{"formula": "transition state for diffusion of H into the stepped Mo(321) surface", "case": "10.8 at./nm² of adsorbed H (6 per simulation cell), path linking the weakest-bound atom's most stable surface and subsurface (to 2.15 Å depth) sites, others as surface spectators", "xc": "rev-vdW-DF2", "largest displacement of a host atom (in the cell, from all its H atoms together) [Å]": 0.27, "strain energy of the host lattice (in the cell, from all its H atoms together) [eV]": 0.65}